Computed values

an O vacancy holding two H in amorphous InGaZnO4 of low density (4.75 g/cm³), mean over sites; HISS + transition-state theory with r²SCAN prefactors (remark: a learned potential made the glass; not checked against measurements); lg(k/s⁻¹) for the lowest-barrier H jump from metal to metal at 100 °C in charge state 0 3.5; lg(k/s⁻¹) for the lowest-barrier H jump from metal to metal at 250 °C in charge state 0 6.2; lg(k/s⁻¹) for the lowest-barrier H jump from metal to metal at 400 °C in charge state 0 7.7